crystal  symmetry  method  remark  formation energy [eV/atom]
SnZnBeSiAs4  I-4  PBEsol  -  -0.15
Y3LaP4  Pm-3m  HSE06  doubtful: it includes the strain energy of another functional's geometry  -1.80